Formula	Symmetry	System	Theory	Net magnetic moment [μB/atom]
C2UV	Pnma	(100) face, 5.5-Å-thick slab	PBEsol+SOC	0.24